Simulation summary

Q: What does LDA give for Al3GaMg2O8 (space group R-3m, #166) (remark: doubtful: it includes the strain energy of another functional's geometry)?
A: The ΔE_mix vs. Fd-3m MgAl2O4 and Fd-3m MgGa2O4 is 5.571 meV atom⁻¹.